We ran r²SCAN+rVV10 on amorphous Si$_{0.71}$Al$_{0.29}$O$_{0.554}$N$_{0.867}$ (remark: a learned potential made the glass) and found that its density is 2.895 g/cm³, its Young's modulus is 179 GPa, its mean coordination of the cations is 4.03, its mean bond length is 1.746 Å and its formation energy is -1.79 eV/atom.